Crystal, System, Method, Remark, Share of the named motion in the band [%]
hydroxylated α-Al2O3(0001) (15.3 bridging OH/nm²), "band of the bend of OH bonded to two Al (the 4th highest in wavenumber of 4 such; one mode per cell) at the reacting site after the step O-H* + O-HfCl3* → (O)2HfCl2* + HCl (earlier: HfCl4 binds at O-H and loses Cl as HCl), supercell cross-section 1.4 nm²", r²SCAN+rVV10, "the product may have lower forms; less sure, as it couples to atoms that were held", 70
otherwise clean Si(001)-(2×1) surface, "band of the rock of SiH2 bonded to Ge and Si (mixed with the motion of the slab's own bonds; one mode per cell) at the reacting site before the step SiH2* → SiH* + H* (bridging neighbouring atoms of two dimers in one row (Si and Ge)), supercell cross-section 2.4 nm²", r²SCAN+rVV10, -, 70
amorphous SiO2 surface with 4.1 OH groups per nm², "band of the Si-O stretch of OH bonded to Si (mixed with the motion of the slab's own bonds; bend of OH bonded to Si; one mode per cell) at the reacting site after the step O-H* + Si2Cl6 → O-Si(SiCl3)Cl2* + HCl (SiCl3 = trichlorosilyl), supercell cross-section 1.5 nm²", r²SCAN+rVV10, "one small patch, and a learned potential made the glass; the product may have lower forms; less sure, as it couples to atoms that were held", 40
"HfO2(-111) (monoclinic, hydroxylated, terminal OH 2.3/nm², bridging OH 2.3/nm²)", "band of the Hf-Cl stretch of Cl bonded to Hf (mixed with the skeletal bend at Hf bonded to seven O; 2 modes per cell) at the reacting site after the step O-HfCl3* + H2O → O-HfCl2(OH)* + HCl (earlier: HfCl4 binds at O-H and loses Cl as HCl), supercell cross-section 1.3 nm²", r²SCAN+rVV10, "the product may have lower forms; less sure, as it couples to atoms that were held", 38
β-Si3N4(0001) with 6.0 NH2 and 6.0 NH per nm², "band of the antisymmetric Si-N stretch of NH bonded to two Si (mixed with the bend of NH bonded to two Si; one mode per cell) at the reacting site before the step N-H* + MoF6 → N-MoF5* + HF, 1.5 nm² cell", r²SCAN+rVV10, "less sure, as it couples to atoms that were held", 62